interstitial C at the asymmetric 35.4° grain boundary (1 -4 1)/(-11 -4 5) (Σ27) in bcc Mo, site ranked 64 of 67 from the most stable by a learned potential, 0.79 solute atoms per nm² by RPBE (remark: not checked against measurements) -> energy of segregation from the most favorable bulk Mo site (negative for exothermic segregation) -0.26 eV